DFT results

With vdW-DF2, we obtain for caesium diuranate (C2/m) (biaxially strained by +1.5% in the (001) plane) an energy relative to the unstrained structure of 4.617 meV atom⁻¹ and a mean in-plane stress σ∥ (positive = tensile) of 2.357 GPa.